Calculated properties

Ge–H bond-breaking reaction between the HF2⁻ anion and the Ge model cluster Ge(GeH3)2F-H with water as solvent, 3 additional explicit waters, etchant concentration 1 mol/L, direct mechanism with no adduct formation, alternative to the lowest-energy path located
functional: ωB97M-V/SMD//B3LYP-D4
remark: this method missed its lab check; ωB97M-V's barriers for Ge and SiGe are far above those from measured etch rates
Gibbs energy barrier at 25 °C (largest rise from the reactants or any minimum reached first): 120.0 kJ/mol

aqueous V-O scission with HCl as the etching species (VO(OH)2-OVO(OH)2 cluster for V2O5), with 3 extra waters treated explicitly, 1 mol L⁻¹ preassembled etchant, metal first coordinates the incoming group
functional: r2SCAN-D4/SMD//B3LYP-D4
remark: this method missed its lab check; the metal has fewer neighbors than in many solids, so may react far more easily than its film; the metal may hold too few waters; ωB97M-V's barriers on metals are below measured ones; forms with a further bridge, which can be much lower, were left out
Gibbs energy barrier at 25 °C (largest rise from the reactants or any minimum reached first): 55.8 kJ/mol
log10 of the Eyring rate per bond in s⁻¹ (25 °C, 1 mol/L of preassociated etchant): 3.0

the aqueous cleavage of the Si-Cl bond of SiCl(OH)2-Cl by acid hydrolysis with H3O⁺, 3 further explicit waters, etchant at 1 mol/L, associative path
functional: LC-ωPBE-D3(BJ)/SMD//B3LYP-D4
remark: this method missed its lab check; probably too high, as the hydronium must stay beside the bond
Gibbs energy barrier at 25 °C (largest rise from the reactants or any minimum reached first): 71.1 kJ/mol
log10 of the Eyring rate per bond in s⁻¹ (25 °C, 1 mol/L of etchant): 0.3

the aqueous cleavage of the Si-O bond of SiF-O at a corner of the cage Si4O6, whose other corners bear H (a cluster model of SiO2) by OH⁻, 3 further explicit waters, etchant at 1 mol/L, associative path
functional: PBE0-D3(BJ)/SMD//B3LYP-D4
remark: this method missed its lab check
Gibbs energy barrier at 25 °C (largest rise from the reactants or any minimum reached first): 40.8 kJ/mol
log10 of the Eyring rate per bond in s⁻¹ (25 °C, 1 mol/L of etchant): 5.6

aqueous Si-Ge scission with HF as the etching species (Si(GeH3)2F-GeH3 cluster for SiGe), microsolvated by 3 extra waters, 1 mol/L etchant, associative route
functional: r2SCAN-D4/SMD//B3LYP-D4
remark: this method missed its lab check; ωB97M-V's barriers for Ge and SiGe are far above those from measured etch rates
Gibbs energy barrier at 25 °C (largest rise from the reactants or any minimum reached first): 76.8 kJ/mol
log10 of the Eyring rate per bond in s⁻¹ (25 °C, 1 mol/L of etchant): -0.7

aqueous cleavage of the Si-O bond of Si(OH)3-OH by F⁻ with NH4⁺, explicit solvation by 3 extra waters, 1 molar etchant in preassociated form, associative channel
functional: LC-ωPBE-D3(BJ)/SMD//B3LYP-D4
remark: this method missed its lab check
Gibbs energy barrier at 25 °C (largest rise from the reactants or any minimum reached first): 63.2 kJ/mol
log10 of the Eyring rate per bond in s⁻¹ (25 °C, 1 mol/L of preassociated etchant): 1.7

cleavage by aqueous H3PO4 of the Si–N bond of Si(OH)2-NH in cyclic Si(OH)2NH(SiH2NH), a cluster model for silicon nitride, extra explicit waters: 3, etchant: 1 M, mechanism: associative, path: alternative to the lowest found
functional: ωB97M-V/C-PCM//B3LYP-D4
remark: this method missed its lab check; rough, as a constrained structure stands in for a saddle; ωB97M-V's Si-N barriers are far below those from measured etch rates
Gibbs energy barrier at 25 °C (largest rise from the reactants or any minimum reached first): 16.2 kJ/mol

scission of the Si-N bond of Si(NH2)2F-N(SiH3)2 (a Si3N4 model cluster) by OH⁻ in aqueous solution, microsolvated by 3 extra waters, 1 mol/L etchant, associative route
functional: ωB97M-V/C-PCM//B3LYP-D4
remark: this method missed its lab check; probably overstates the barrier, as another protonated group would leave first; ωB97M-V's Si-N barriers are far below those from measured etch rates
Gibbs energy barrier at 25 °C (largest rise from the reactants or any minimum reached first, even off the path): 48.9 kJ/mol
log10 of the Eyring rate per bond in s⁻¹ (25 °C, 1 mol/L of etchant): 4.2

Si(NHSiH3)2F-NHSiH3 + H3PO4 reaction in water (Si–N bond breaking, silicon nitride cluster model), microsolvated by 3 extra waters, 1 mol/L etchant, associative route
functional: PBE0-D3(BJ)/SMD//B3LYP-D4
remark: this method missed its lab check; ωB97M-V's Si-N barriers are far below those from measured etch rates
Gibbs energy barrier at 25 °C (largest rise from the reactants or any minimum reached first): 40.4 kJ/mol
log10 of the Eyring rate per bond in s⁻¹ (25 °C, 1 mol/L of etchant): 5.7

Si–N bond cleavage in Si(NH2)3-N(CH3)SiH3 (a cluster model of SiCN) by HF2⁻ in aqueous solution, microsolvated by 3 extra waters, 1 mol/L etchant, associative route
functional: ωB97M-V/SMD//B3LYP-D4
remark: this method missed its lab check; probably overstates the barrier, as another protonated group would leave first; ωB97M-V's Si-N barriers are far below those from measured etch rates
Gibbs energy barrier at 25 °C (largest rise from the reactants or any minimum reached first): 62.5 kJ/mol
log10 of the Eyring rate per bond in s⁻¹ (25 °C, 1 mol/L of etchant): 1.8
log10 of the second-order Eyring rate constant per bond in L mol⁻¹ s⁻¹ (25 °C, dilute limit): 5.2

Si-H cleavage reaction between the F⁻ anion and silicon in aqueous media (cluster model: SiH(SiH3)2-H), microsolvated by 3 extra waters, 1 mol/L etchant, associative route
functional: PBE0-D3(BJ)/SMD//B3LYP-D4
remark: this method missed its lab check
Gibbs energy barrier at 25 °C (largest rise from the reactants or any minimum reached first): 110.9 kJ/mol
log10 of the Eyring rate per bond in s⁻¹ (25 °C, 1 mol/L of etchant): -6.6

the aqueous cleavage of the Si-C bond of Si(CH2SiH3)2F-CH2SiH3 (a cluster model of SiC or SiCO) by HF, 3 further explicit waters, etchant at 1 mol/L, associative path
functional: ωB97M-V/SMD//B3LYP-D4
remark: this method missed its lab check
Gibbs energy barrier at 25 °C (largest rise from the reactants or any minimum reached first): 164.6 kJ/mol
log10 of the Eyring rate per bond in s⁻¹ (25 °C, 1 mol/L of etchant): -16.1
log10 of the second-order Eyring rate constant per bond in L mol⁻¹ s⁻¹ (25 °C, dilute limit): -16.1

Sc–O bond cleavage in ScF2(H2O)-OSc(OH)2(H2O) (a cluster model of Sc2O3) by OH⁻ in aqueous solution, reactants plus 3 explicit H2O, etchant conc. 1 M, hydrolysis route
functional: LC-ωPBE-D3(BJ)/SMD//B3LYP-D4
remark: this method missed its lab check; the metal has fewer neighbors than in many solids, so may react far more easily than its film; the metal may hold too few waters; ωB97M-V's barriers on metals are below measured ones; forms with a further bridge, which can be much lower, were left out
Gibbs energy barrier at 25 °C (largest rise from the reactants or any minimum reached first): 51.6 kJ/mol
log10 of the Eyring rate per bond in s⁻¹ (25 °C, 1 mol/L of etchant): 3.8

the aqueous cleavage of the Si-O bond of Si(OSi(OH)3)F2-OSi(OH)3 (a cluster model of SiO2) by H3PO4, 3 further explicit waters, etchant at 1 mol/L, an alternative to the lowest path found, associative path
functional: r2SCAN-D4/SMD//B3LYP-D4
remark: this method missed its lab check
Gibbs energy barrier at 25 °C (largest rise from the reactants or any minimum reached first): 42.1 kJ/mol

H2SO4-facilitated splitting of the Si–N linkage of SiF3-NHSiH3 (a molecular model of silicon nitride) by water in aqueous media, explicit solvation by 3 extra waters, 1 molar etchant in preassociated form, associative channel
functional: ωB97M-V/C-PCM//B3LYP-D4
remark: this method missed its lab check; rough, as its top isn't a saddle; ωB97M-V's Si-N barriers are far below those from measured etch rates
Gibbs energy barrier at 25 °C (largest rise from the reactants or any minimum reached first): 52.1 kJ/mol
log10 of the Eyring rate per bond in s⁻¹ (25 °C, 1 mol/L of preassociated etchant): 3.7

reaction in which HF2⁻, accompanied by NH4⁺, splits the Si–N bond of the silicon nitride model fragment Si(OH)3-NH2 in an aqueous medium, explicit solvation by 3 extra waters, 1 molar etchant in preassociated form, associative channel
functional: LC-ωPBE-D3(BJ)/SMD//B3LYP-D4
remark: this method missed its lab check; ωB97M-V's Si-N barriers are far below those from measured etch rates
Gibbs energy barrier at 25 °C (largest rise from the reactants or any minimum reached first): 21.8 kJ/mol
log10 of the Eyring rate per bond in s⁻¹ (25 °C, 1 mol/L of preassociated etchant): 9.0

aqueous germanium–hydrogen bond oxidation in the Ge(SiH3)3–H cluster model of SiGe with HO2⁻ as the oxidizing agent, one-step oxidation, [etchant] = 1 M, 3 extra explicit H2O
functional: r2SCAN-D4/SMD//B3LYP-D4
remark: this method missed its lab check; ωB97M-V's barriers for Ge and SiGe are far above those from measured etch rates
Gibbs energy barrier at 25 °C (largest rise from the reactants or any minimum reached first): 65.7 kJ/mol
log10 of the Eyring rate per bond in s⁻¹ (25 °C, 1 mol/L of etchant): 1.3

aqueous cleavage of the Sb-O bond of Sb(OH)2-OSb(OH)2 (a cluster model of the native oxide of a III-V compound of Sb) by water, neat H₂O, associative path, 3 added explicit H₂O
functional: LC-ωPBE-D3(BJ)/SMD//B3LYP-D4
remark: this method missed its lab check
Gibbs energy barrier at 25 °C (largest rise from the reactants or any minimum reached first): 72.8 kJ/mol
log10 of the Eyring rate per bond in s⁻¹ (25 °C, in pure water): 0.0

Si(OSiH3)2(OH)-NHSiH3 + HF2⁻ reaction in water (Si–N cleavage, silicon oxynitride cluster model), microsolvated by 3 extra waters, 1 mol/L etchant, associative route
functional: LC-ωPBE-D3(BJ)/SMD//B3LYP-D4
remark: this method missed its lab check; a lower path may exist; ωB97M-V's Si-N barriers are far below those from measured etch rates
Gibbs energy barrier at 25 °C (largest rise from the reactants or any minimum reached first): 64.2 kJ/mol
log10 of the Eyring rate per bond in s⁻¹ (25 °C, 1 mol/L of etchant): 1.5

HF2⁻ attack on Si(OSiH3)2(SiH3)–H (molecular model of native silicon oxide) in water with rupture of the Si–H bond, microsolvated by 3 extra waters, 1 mol/L etchant, associative route
functional: ωB97M-V/SMD//B3LYP-D4
remark: this method missed its lab check; a lower path may exist
Gibbs energy barrier at 25 °C (largest rise from the reactants or any minimum reached first): 94.7 kJ/mol
log10 of the Eyring rate per bond in s⁻¹ (25 °C, 1 mol/L of etchant): -3.8
log10 of the second-order Eyring rate constant per bond in L mol⁻¹ s⁻¹ (25 °C, dilute limit): -3.8

aqueous cleavage of the Si-N bond of SiCl(OH)2-NHSiH3 (a cluster model of nitride with leftover Cl) by HF with H3O⁺, explicit solvation by 3 extra waters, 1 molar etchant in preassociated form, associative channel
functional: r2SCAN-D4/SMD//B3LYP-D4
remark: this method missed its lab check; ωB97M-V's Si-N barriers are far below those from measured etch rates
Gibbs energy barrier at 25 °C (largest rise from the reactants or any minimum reached first): 45.8 kJ/mol
log10 of the Eyring rate per bond in s⁻¹ (25 °C, 1 mol/L of preassociated etchant): 4.8

aqueous cleavage of the Ti-N bond of Ti(NH2)3-NHTi(NH2)3 (a cluster model of a nitrogen-rich nitride of Ti) by acid hydrolysis with H3O⁺, reactants plus 3 explicit H2O, etchant conc. 1 M, hydrolysis route
functional: LC-ωPBE-D3(BJ)/SMD//B3LYP-D4
remark: this method missed its lab check; the metal has fewer neighbors than in many solids, so may react far more easily than its film; the metal may hold too few waters; ωB97M-V's barriers on metals are below measured ones; forms with a further bridge, which can be much lower, were left out
Gibbs energy barrier at 25 °C (largest rise from the reactants or any minimum reached first): 50.3 kJ/mol
log10 of the Eyring rate per bond in s⁻¹ (25 °C, 1 mol/L of etchant): 4.0

the aqueous cleavage of the Si-N bond of Si(SiH3)(NH2)2-NHSiH3 (a cluster model of silicon-rich nitride) by HF, 3 further explicit waters, etchant at 1 mol/L, associative path
functional: ωB97M-V/C-PCM//B3LYP-D4
remark: this method missed its lab check; probably overstates the barrier, as another protonated group would leave first; ωB97M-V's Si-N barriers are far below those from measured etch rates
Gibbs energy barrier at 25 °C (largest rise from the reactants or any minimum reached first): 70.2 kJ/mol
log10 of the Eyring rate per bond in s⁻¹ (25 °C, 1 mol/L of etchant): 0.5

aqueous cleavage of the Si-Si bond of SiH3-SiH3 (a cluster model of silicon) by HF2⁻ with NH4⁺, explicit solvation by 3 extra waters, 1 molar etchant in preassociated form, associative channel
functional: ωB97M-V/SMD//B3LYP-D4
remark: this method missed its lab check
Gibbs energy barrier at 25 °C (largest rise from the reactants or any minimum reached first): 103.0 kJ/mol
log10 of the Eyring rate per bond in s⁻¹ (25 °C, 1 mol/L of preassociated etchant): -5.3

the aqueous cleavage of the Si-O bond of SiF3-OSi(OSiH3)3 (a cluster model of SiO2) by F⁻, 3 further explicit waters, etchant at 1 mol/L, an alternative to the lowest path found, associative path
functional: ωB97M-V/C-PCM//B3LYP-D4
remark: this method missed its lab check; rough, as a constrained structure stands in for a saddle
Gibbs energy barrier at 25 °C (largest rise from the reactants or any minimum reached first): 43.1 kJ/mol

cleavage of the Si–Si bond in the Si cluster model SiH2(OH)-SiH3 by aqueous F⁻, microsolvated by 3 extra waters, 1 mol/L etchant, associative route
functional: LC-ωPBE-D3(BJ)/SMD//B3LYP-D4
remark: this method missed its lab check
Gibbs energy barrier at 25 °C (largest rise from the reactants or any minimum reached first): 70.6 kJ/mol
log10 of the Eyring rate per bond in s⁻¹ (25 °C, 1 mol/L of etchant): 0.4

aqueous etch step in which H2O, aided by ethylenediamine (en), breaks the Si-O bond of the SiO2 model cluster Si(OH)2F-OSiH3, microsolvated by 3 extra waters, 1 mol/L etchant, associative route
functional: ωB97M-V/C-PCM//B3LYP-D4
remark: this method missed its lab check
Gibbs energy barrier at 25 °C (largest rise from the reactants or any minimum reached first): 39.4 kJ/mol
log10 of the Eyring rate per bond in s⁻¹ (25 °C, 1 mol/L of etchant): 5.9

aqueous hydrolysis of the silicon–nitrogen bond by H2O in silicon nitride modeled as the Si(NH2)(OH)2-NHSiH3 cluster, neat H₂O, associative path, 3 added explicit H₂O
functional: r2SCAN-D4/SMD//B3LYP-D4
remark: this method missed its lab check; ωB97M-V's Si-N barriers are far below those from measured etch rates
Gibbs energy barrier at 25 °C (largest rise from the reactants or any minimum reached first): 33.8 kJ/mol
log10 of the Eyring rate per bond in s⁻¹ (25 °C, in pure water): 6.9

the aqueous cleavage of the Si-O bond of Si(OSiH3)2(CH3)-OSiH3 (a cluster model of a low-k organosilicate) by HF with acetic acid, 3 further explicit waters, etchant at 1 mol/L, its parts already together, associative path
functional: ωB97M-V/C-PCM//B3LYP-D4
remark: this method missed its lab check
Gibbs energy barrier at 25 °C (largest rise from the reactants or any minimum reached first): 82.1 kJ/mol
log10 of the Eyring rate per bond in s⁻¹ (25 °C, 1 mol/L of preassociated etchant): -1.6

the aqueous cleavage of the Si-N bond of Si(SiH3)(NH2)2-NHSiH3 (a cluster model of silicon-rich nitride) by H3PO4, 3 further explicit waters, etchant at 1 mol/L, associative path
functional: ωB97M-V/C-PCM//B3LYP-D4
remark: this method missed its lab check; probably overstates the barrier, as another protonated group would leave first; ωB97M-V's Si-N barriers are far below those from measured etch rates
Gibbs energy barrier at 25 °C (largest rise from the reactants or any minimum reached first): 78.7 kJ/mol
log10 of the Eyring rate per bond in s⁻¹ (25 °C, 1 mol/L of etchant): -1.0

aqueous cleavage of the Si-Cl bond of Si(OSiH3)2(OH)-Cl (a cluster model of SiO2 with leftover Cl) by F⁻, 3 additional explicit waters, etchant concentration 1 mol/L, direct mechanism with no adduct formation, alternative to the lowest-energy path located
functional: ωB97M-V/SMD//B3LYP-D4
remark: this method missed its lab check
Gibbs energy barrier at 25 °C (largest rise from the reactants or any minimum reached first): 37.2 kJ/mol

the aqueous cleavage of the Si-N bond of SiH-NH at a corner of the cage Si4(NH)6, whose other corners bear H (a cluster model of silicon nitride) by HF2⁻, 3 further explicit waters, etchant at 1 mol/L, associative path
functional: r2SCAN-D4/SMD//B3LYP-D4
remark: this method missed its lab check; ωB97M-V's Si-N barriers are far below those from measured etch rates
Gibbs energy barrier at 25 °C (largest rise from the reactants or any minimum reached first): 29.0 kJ/mol
log10 of the Eyring rate per bond in s⁻¹ (25 °C, 1 mol/L of etchant): 7.7